First-principles data

HSE06 hybrid DFT predicts that SnGe3(11-20) surface (R-3, rhombohedral) (15.5 Å thick layer) has an electron work function of 4.57 eV. HSE06 hybrid DFT predicts that the (100) surface of FeRh2Sn (I4/mmm) (4.1 Å film) has an electron work function of 4.33 eV.